Calculations on the gas-phase dissociative ionization e⁻ + HN3 → N2H + N⁺ + 2 e⁻ (parent molecule: hydrazoic acid) with r2SCAN-D4//ωB97X-D3(BJ) yield a thermochemical threshold Eth(0 K) of 19.33 eV.
With B2GP-PLYP-D3(BJ)//ωB97X-D3(BJ), we obtain for the gas-phase ion-pair formation e⁻ + Co(allyl)(CO)2 → Co(CO)2⁺ + allyl⁻ + e⁻ (remark: not checked against measurements) a thermochemical threshold Eth(0 K) of 10.18 eV.